At the harmonic transition-state theory on optB88-vdW//rev-vdW-DF2 level, the reaction SiI3N(CH3)2* → SiI2N(CH3)2* + I* on Mo/Si-terminated tetragonal MoSi2(110) (remark: the same calculation in rev-vdW-DF2 missed its lab check on barriers; only an estimate, as no saddle converged; further bonds break past the saddle) shows a log10(kf/s⁻¹) at 200 °C of 11.0, a log10(kf/s⁻¹) at 300 °C of 11.2, a log10(kf/s⁻¹) at 400 °C of 11.3 and a log10 of the reactive uptake coefficient per gas-surface collision at T = 300 °C of 0.0.

At the LDA on r2SCAN+rVV10 geometries level, a T-phase (P4mm) PbZr₀.₅Ti₀.₅O₃ (001) layer between two grounded Au (001) contacts (17 metal-cation planes, (Zr,Ti)O₂-ended, ordered alloy, fcc Au coherently strained to the film, abrupt and single-domain) (remark: the same calculation in r2SCAN+rVV10 missed its lab check; sensitive to the k-mesh; includes any change in the interface's bonding) shows a switching-induced shift of the electron injection barrier (P away from minus toward the electrode) of 1.13 eV.

At the HSE06-D3(BJ)//r2SCAN+rVV10 level, the reaction AsHC(CH3)3* → AsH* + H* + CH2C(CH3)2(g) (β-hydride elimination; the group's β H atom goes to a surface Sb atom that is three or more bonds from its site) at two bonded surface atoms (Ga-AsHC(CH3)3 and Sb-H) on otherwise clean GaSb(110) surface (1.58 nm² surface cell) (remark: not checked against measurements) shows an overall reaction energy, products separated of 2.50 eV.

At the r2SCAN+rVV10 level, the reaction O-H* + O-SiH2I* → (O)2SiH2* + HI (later ligand exchange; following O-H* + SiH2I2 → O-SiH2I* + HI; the grafted Si is bonded to one O of the surface) on amorphous InGaZnO₄ with 6.9 OH/nm² (1.16 nm² surface cell) (remark: not checked against measurements; one patch of a glass that a learned potential made) shows an overall reaction energy, products separated of 0.35 eV, a reaction energy, final state = products on the surface before desorption of -0.06 eV and a product desorption energy of 0.41 eV.